First-principles data

r²SCAN + SOC run on NpNa2N3 [C2/m] finished: spin-orbit-induced spin splitting in the valence band = 0.00 meV, valence-band spin-splitting strength αv = 0.00 eV Å, CB spin splitting = 0.00 meV, CB spin-splitting coefficient α = 0.00 eV Å
HSE run on C3H6N2O [I41/a] finished: calculated band gap = 6.56 eV
r²SCAN+U shifted to the HSE06 gap run on Mo3Fe2NaO12 [P-1] finished: calculated absorption onset relative to the band gap = 0.01 eV, energy at which direct absorption first reaches 10 per micrometre = 3.82 eV, direct contribution to the absorption coefficient at 589 nm = 0.00 per μm, theoretical maximum power conversion efficiency of a 0.5 μm thick solar cell from direct absorption = 14.4 %
r²SCAN run on CuPd2Ti [P4/mmm] finished: L* (CIELAB colour) = 77, CIE a* = 5, b* (CIELAB color) = -2, CIELAB chroma = 5
r²SCAN run on ZnGeAsP [R3m] finished: mean atoms-in-molecules (AIM) basin volume for Zn = 14.8 Å3, mean atoms-in-molecules (AIM) basin volume for Ge = 18.8 Å3, mean atoms-in-molecules (AIM) basin volume for As = 27.1 Å3, mean atoms-in-molecules (AIM) basin volume for P = 24.9 Å3
r²SCAN run on Ni2La4N [C2/m] finished: R(450 nm) = 46 %, R(550 nm) = 50 %, R(633 nm) = 51 %, R(650 nm) = 51 %
r²SCAN run on Pd9MnTa2 [P4/mmm] finished: net spin moment = 0.00 μ_B/atom
r²SCAN+U run on maricite-type VMnAgO4 finished: electron effective mass m* = 1.40 mₑ
r²SCAN run on CaCu2GaGe [Imm2] finished: Cu–Ge nearest-neighbor distance = 2.38 Å, Cu–Ga nearest-neighbor distance = 2.43 Å, Ca–Ge nearest-neighbor distance = 3.11 Å
r²SCAN + SOC run on Co3MnTi2 [P63/mmc] finished: MAE/V = 1.15 MJ/m³, magnetic anisotropy energy (MAE) = 0.14 meV per magnetic atom, magnetic anisotropy field HK = 4.5 T, hardness parameter κ = 1.88, theoretical maximum energy product = 81 kJ/m³, total spin magnetisation (μ₀M_spin) = 0.64 T
HSE run on BeYCsF6 [P21/m] finished: calculated Eg (direct) = 9.84 eV, calculated E_gap with SO coupling = 9.82 eV
r²SCAN+U run on WNiBa2O6 [Fm-3m] finished: calculated slope of the minimum direct gap vs. ln(V/V0) = -2.27 eV, slope of ln(magnetic moment) vs. ln(volume) = -0.03, modulus of hydrostatic compression = 145 GPa